Computed values

TiBr4 + Si2H6 → Ti(SiH3)Br3 + SiH3Br (silylation, gas phase) / ωB97M-V//ωB97X-D3(BJ) (remark: not checked against measurements) / reaction enthalpy at 298 K: 55.3 kJ/mol / Gibbs energy of reaction at 100 °C and 1 bar: 48.7 kJ/mol / Gibbs energy of reaction at 200 °C and 1 bar: 47.2 kJ/mol / Gibbs energy of reaction at 300 °C and 1 bar: 45.7 kJ/mol / Gibbs energy of reaction at 400 °C and 1 bar: 44.3 kJ/mol
gas-phase dissociative electron attachment e⁻ + SeCl(SMe) → SeCl⁻ + SMe / ωB97M-V//ωB97X-D3(BJ) (remark: not checked against measurements) / thermochemical threshold energy at 0 K: -0.01 eV
Co (Fm-3m), pair of substitutional manganese atoms on the Co sublattice, 108-site supercell, 4.31 Å apart, on lattice sites 4.30 Å apart, sharing 2 host neighbours, parallel moments / r²SCAN / magnetic moment of Mn: 3.43 μB
vacancy-compensated Dy-doped Pca2₁ HfO2, Dy on 12.5% of cation sites and vacancies on 3.12% of O sites, stress-free, one Hf28Dy4O62 SQS, homogeneous ferroelectric reversal, oxygen shifting across the cation planes via the Pbcm phase / LDA (remark: not checked against measurements) / switching barrier: 176.4 meV per formula unit / energy of the reversed state relative to the start, with the dopants left in place: 21.8 meV per formula unit / spontaneous polarization (half the charge switched along c): 70.5 μC/cm²
MoOF3 on Mo(110) / RPBE//rev-vdW-DF2 (remark: the same calculation in rev-vdW-DF2 missed its lab check) / adsorption energy (negative if bound): -2.89 eV / formation energy (against Mo(s), HF(g), H2O(g) and H2(g)): -3.14 eV
m-phase HfO2(010) film between TiN(001) contacts with 7.5 added oxygen atoms per square nanometer, O atom (bonded to 3 Hf at 2.07 to 2.23 Å and 1 La at 2.30 Å; bonded to the added La; 4.8 Å into the monoclinic HfO2(010) from the electrode's outer plane) at La on Hf's site (3.0 Å into the monoclinic HfO2(010) from the electrode's outer plane) in a stack / PBEsol ΔSCF on r2SCAN geometries (remark: atoms' shifts narrowly missed their lab check; one small model of the interface; includes a wider rearrangement of the stack; the shift's zero is unsure by a few tenths of an eV) / core-level O 1s binding-energy shift (relative to the mean line 3 to 5.5 Å from the metal in the monoclinic HfO2(010) without the defect): -0.36 eV / initial-state part of the O 1s shift (relative to the mean line 3 to 5.5 Å from the metal in the monoclinic HfO2(010) without the defect): -0.38 eV / final-state (screening) part of the O 1s shift (relative to the mean line 3 to 5.5 Å from the metal in the monoclinic HfO2(010) without the defect): 0.02 eV
a C dangling bond (backed by three Si) near the interface of nitrided SiO2 on 4H-SiC(11-20), 0.7 Å into the 4H-SiC from interface 2, total charge 0, reaction: C• + H2 → C-H + H / HSE06 + transition-state theory with a kT/h prefactor (remark: one path at one site in one model; this method missed its lab check) / log10 of the zero-point-corrected forward rate per second (at 125 °C): 6.6 / log10 of the zero-point-corrected forward rate per second (at 400 °C): 9.4 / log10 of the zero-point-corrected reverse rate per second (at 125 °C): 7.1 / log10 of the zero-point-corrected reverse rate per second (at 400 °C): 9.7
Ru (P63/mmc), randomly placed interstitial B atoms, 3.1 per 100 lattice sites / GGA-PBEsol / density: 12.5 g/cm³ / volume change from the perfect crystal with as many sites (uncertain by 0.5 points or more): 2.0 %